Computed values

| crystal | space group | system | experiment | functional | remark | result |
|---|---|---|---|---|---|---|
| In2SSe | #160 | 2D slab, 2-layer slab | - | r2SCAN+D4 | - | mean electron mass 0.21 m_e |
| magnesium osmium hydride Mg2OsH6 | #225 | (111)-oriented surface, 11.5 Å thin film | - | DFT (PBEsol) | - | surface energy 0.5 J/m2 |
| hafnium zirconium silicide HfZrSi2 | #26 | (010)-oriented surface, 10.6 Å thin film | - | DFT (PBEsol) | doubtful: it includes the strain energy of another functional's geometry | surface energy 2.5 J/m2 |
| iron nickel gallium nitride FeNi2GaN | #123 | - | - | DFT (LDA) | - | density of states within about 0.4 eV of the Fermi level 0.555 states/eV per atom; spin polarisation near the Fermi level -5.49 %; largest spin moment on one atom 1.774 μB |
| ClF3Sr2 | #160 | - | - | PET-MAD-S 1.6 (machine-learned potential) | - | elastic constant C44 15.50 GPa |
| cubic CNb | - | (001)-oriented surface, 6.7 Å thin film | CNb (Fm-3m): mean surface energy 2.35 J/m² | DFT (PBEsol) | - | surface energy 1.7 J/m2 |
| PdPtS2Se2 | #7 | 2D slab, 2-layer slab | - | HSE06@PBE | - | calculated band gap 1.3 eV |
| GeSb2Te4 | R3m | sheet, 1 layer | - | rev-vdW-DF2 | - | mean distance to the nearest neighbour 2.981 Å; height between the outermost atoms 11.14 Å; lattice constant a 4.236 Å |
| C49 TiSi2 | Cmcm | (001) surface, 3.6 Å film | - | BLYP | - | density of states within about 0.2 eV of the Fermi level 0.763 states/eV per atom |
| Cd2AsCl | P3m1 | (11-20) surface, 8.9 Å film | - | revPBE+D3(BJ) | - | ionization energy 5.0 eV |
| cristobalite-type GeO2 | #92 | (100)-oriented surface, 5.0 Å thin film | - | DFT (PBEsol) | - | ionization energy 8.4 eV |
| Pb5Se4Te | #12 | - | - | optB86b-vdW | doubtful | hole mass (harmonic mean over directions) 0.105 m_e |
| Cd2Hg3Se2Te3 | #8 | F_i^{0}, 30-atom host supercell, chemical potentials taken from the elemental phases | - | DFT (PBE) | - | defect formation energy -1.9 eV |
| orthorhombic tridymite (O2Si) | #20 | - | O2Si (cristobalite): formation enthalpy -909.5 kJ/mol, or -3.142 eV/atom (298 K, marked uncertain) | PBE+D3 | doubtful: it includes the strain energy of another functional's geometry | energy of formation -2.6 eV/atom |
| indium gallium sulfide InGaS2 | #186 | +1.5% biaxial strain in the (0001) plane | - | PBE+D3 | - | calculated widest gap near the Fermi level 0.723 eV; calculated gap between filled and empty levels 0.723 eV |
| As2In5P2Sb | #44 | (100)-oriented surface, 8.7 Å thin film | - | PBE+D3(BJ) | - | electron affinity 3.9 eV |
| cadmium mercury sulfide CdHgS2 | #160 | (11-20)-oriented surface, 4.2 Å thin film | - | r2SCAN+SOC | doubtful: it includes the strain energy of another functional's geometry | surface energy 0.3 J/m2 |
| GeO8Sn3 | #65 | H_i^{0}, supercell of 24 atoms | - | DFT (PBEsol) | - | largest shift of a host atom 0.328 Å |
| palladium platinum germanide PdPt5Ge3 | #38 | (010)-oriented surface, 17.6 Å thin film | - | DFT (PBEsol) | - | surface energy 1.6 J/m2 |
| intermetallic RuCoAl4 | #139 | - | - | DFT (PBE) | - | density 4.609 g/cm³; mean distance to the nearest neighbour 2.506 Å; mean distance from Co to its 10 nearest neighbours 2.554 Å |
| LaB4C2 | Amm2 | S substituting for C, 1 in 8 | - | DFT (PBEsol) | doubtful: it includes the strain energy of another functional's geometry | substitution energy -0.1 eV |
| ThSb2 | - | (100) film, about 9 Å thick, with Bi for the outermost Sb | - | DFT (PBEsol) | doubtful | density of states within about 0.2 eV of the Fermi level 0.731 states/eV per atom |
| tin rhenium sulfide SnReS4 | #187 | - | - | DFT (PBE) | doubtful: the average over energy may be far from the value at the Fermi level itself, and can even change the other way | density of states within about 0.4 eV of the Fermi level 0.341 states/eV per atom |
| GeO6Ti2 | #21 | - | - | vdW-DF-cx | doubtful: the cell and its end members may not have kept one structure | energy of mixing from TiO2 and GeO2 in the P6222 structure -21.44 meV/atom |